Computed values

Within SevenNet-l3i5 (machine-learned potential), Cd₂Se₂SnTe (space group No. 164) (remark: without LO-TO splitting) is found to have a highest zone-center phonon frequency of 146 cm-1.